CH$_3$C(CH)CH$_2$* dissociation into CH$_3$CCH* and CH$_2$* on Cu(111) was studied in non-spin-polarized r²SCAN+rVV10//rev-vdW-DF2 (remark: the same calculation in rev-vdW-DF2 missed its lab check; these minima needn't be the lowest), where its forward barrier from the local minimum just before the transition state equals 1.516 eV and its reverse barrier from the local minimum just after the transition state equals 0.242 eV.
the gas-phase ion-pair formation e⁻ + Pd(allyl)H → Pd(allyl)⁺ + H⁻ + e⁻ was studied in B2GP-PLYP-D3(BJ)//ωB97X-D3(BJ) (remark: not checked against measurements), where its thermochemical threshold energy at 0 K equals 8.46 eV.
Within PBEsol ΔSCF on r²SCAN+rVV10 geometries, a Cl atom (bonded to 3 Rh of the surface; one of 2 alike) of reacted SOCl2 (split into OS (on Rh) and 2 × Cl (on Rh)) on bare Rh(111) surface (surface coverage 1.01 nm⁻²) (remark: not checked against measurements; other products may be lower) is found to have a core-level Cl 2p3/2 binding-energy shift (relative to Cl bonded to S in gaseous SOCl2, after adding the adsorbate-free surface's work function) of -2.44 eV.
Ti-substituted Pca2₁ HfO$_2$, 6.25% of cation sites ((001) film, equibiaxial strain 0%, one SQS realization, cell contents Hf$_{30}$Ti$_2$O$_{64}$) was studied in r2SCAN (remark: not checked against measurements), where its mean static permittivity (at fixed strain) equals 24.2, its static permittivity normal to the film (at fixed strain) equals 25.1, its mean optical permittivity equals 4.84, its static permittivity along the long axis a (at fixed strain) equals 20.9, its static permittivity along b (at fixed strain) equals 26.5 and its static permittivity along the polar axis c (at fixed strain) equals 25.1.
Within r2SCAN, Pt on Si's site in alpha-Si3N4 in P31c (on the 6c site with 4 N neighbours at a mean 1.74 Å) is found to have a distance from the Pt atom to its nearest neighbour, N (charge +2) of 1.85 Å, a displacement of the Pt atom from the lattice site (charge +2) of 0.31 Å, a distance from the Pt atom to its nearest neighbour, N (charge +1) of 1.87 Å, a displacement of the Pt atom from the lattice site (charge +1) of 0.34 Å, a distance from the Pt atom to its nearest neighbour, N (charge -1) of 2.01 Å and a displacement of the Pt atom from the lattice site (charge -1) of 0.39 Å.
cubic W in Im-3m (under uniaxial tension along [111], all other stress components relaxed) was studied in r2SCAN, where its Young's modulus (at small strain) equals 408 GPa.
Within scalar-relativistic LDA, the isolated neutral He–Ne diatomic system (b = 0 trajectory on the lowest electronic state found, as a function of relative translational energy) (remark: the same calculation in r2SCAN missed its lab check on noble gases' repulsion below 80 eV) is found to have a distance of closest approach (at 1000 eV) of 0.1389 Å and a distance of closest approach (at 3000 eV) of 0.0653 Å.
An O atom (neighbours Ga at 1.86 Å (which has 3 O), Zn at 1.93 Å (4 O), In at 2.15 Å (5 O); 2.1 Å from the defect) at an O vacancy (charge 0; the missing O was bonded to 3 Ga; nearest metals Ga at 1.7 Å, Ga at 1.9 Å, Ga at 2.4 Å, Ga at 2.8 Å and Zn at 3.3 Å) in amorphous InGaZnO$_4$ cooled from the melt at 3 K/ps was studied in r2SCAN (remark: such values missed their lab check; a learned potential made the glass), where its quadrupole coupling C_Q of ¹⁷O equals 5.04 MHz and its field-gradient asymmetry η equals 0.28.
Within ωB97X-D3(BJ), gaseous C2F5Cl⁻ (doublet, much stretched, anion of: chloropentafluoroethane) is found to have a zero-point energy of 0.666 eV, a lowest harmonic wavenumber of 51 cm-1 and a highest harmonic wavenumber of 1356 cm-1.
one Zr atom on suspended single-layer 1H-TaS$_2$ containing one Ta vacancy was studied in RPBE on rev-vdW-DF2 geometries (remark: the same calculation in r2SCAN+rVV10 missed its lab check), where its binding energy (at its deepest site, against the free atom, positive if bound) equals 11.59 eV, its energy relative to the free atom (at the transition state for passing through) equals -8.15 eV, its energy relative to an adatom on the pristine sheet (at its deepest site) equals -5.04 eV and its energy relative to an adatom on the pristine sheet (at the transition state for passing through) equals -1.60 eV.
Within r²SCAN-D4//PBE0-D3(BJ), the gas-phase reaction BCpMe2 → BCpMe + Me (remark: not checked against measurements) is found to have a bond dissociation enthalpy at 298 K of 365.1 kJ/mol.
Within r²SCAN on HSE06 geometries, Ti$_{i}$ in monoclinic HfO$_2$ (charge +1, spin 1/2, about Ci symmetry, nucleus: O with 4 Hf at 2.14 to 2.24 Å, 4.81 Å from the atom with the most spin, mean of 2 alike) is found to have a quadrupole coupling eQVzz/h of ¹⁷O of -0.75 MHz and a net spin on the atom (in its Voronoi cell) of 0.001 electrons.
A vacancy of Si in alpha-quartz SiO2 in P3221 (net spin 0 μB at charge 0 and 1 μB at charge -1, in a metastable form at charge -1) was studied in DD-r²SCAN (remark: a lower electronic state was found; one charge is never the lowest (negative U); such values missed their lab check), where its relaxation energy (charge 0, from the geometry of charge -1) equals 4.42 eV.
the gas-phase dissociation SiFCl2I → SiCl2I + F was studied in B2GP-PLYP-D3(BJ)//ωB97X-D3(BJ) (remark: not checked against measurements), where its bond dissociation energy at 0 K equals 6.36 eV.
Ru(CH$_3$CH(CH$_2$)CH$_3$)Cl(CO)$_3$* + H* → RuCl(CO)$_3$* + CH$_3$CH(CH$_3$)CH$_3$* on the Al-terminated RuAl(100) surface was studied in harmonic transition-state theory on optB88-vdW//rev-vdW-DF2 (remark: the same calculation in rev-vdW-DF2 missed its lab check on barriers), where its log10 of the forward rate constant in s⁻¹ (200 °C, per site at unit coverages) equals -3.3, its log10 of the forward rate constant in s⁻¹ (300 °C, per site at unit coverages) equals -0.4, its log10 of the forward rate constant in s⁻¹ (400 °C, per site at unit coverages) equals 1.7 and its log10 of the backward rate constant in s⁻¹ (300 °C, per site at unit coverages) equals -7.2.
a parallel bilayer of SnS2 in AbC CaB stacking (site letters run upward through the stack, cations lowercase and anions uppercase) was studied in LDA (remark: not checked against measurements), where its energy relative to AbC AbC stacking equals 79.58 meV per unit cell and its interlayer spacing between the facing atomic planes equals 3.630 Å.